[RPBE//rev-vdW-DF2] reaction 5 NbF5(g) + 37/4 SiHCl3(g) + 37/4 H2(g) → Nb5Si3(s) + 25/4 SiF4(g) + 111/4 HCl(g) (remark: this method missed its lab check, putting depositions too far uphill): electronic reaction energy ΔEr = 8.65 eV, ΔrG at 200 °C, pi = 1 bar for every gas = 2.65 eV, ΔrG at 300 °C, pi = 1 bar for every gas = 1.40 eV, ΔrG at 400 °C, pi = 1 bar for every gas = 0.16 eV
[optB88-vdW//rev-vdW-DF2] the reaction Ir(acac)(CO)2(g) + 3 HCOOH(g) → Ir(s) + 10 CO(g) + 13/2 H2(g), acac: acetylacetonate (remark: this method missed its lab check, putting depositions too far uphill): electronic reaction energy ΔEr = 11.29 eV, ΔrG at 200 °C, pi = 1 bar for every gas = 1.08 eV, ΔrG at 300 °C, pi = 1 bar for every gas = -0.65 eV, ΔrG at 400 °C, pi = 1 bar for every gas = -2.40 eV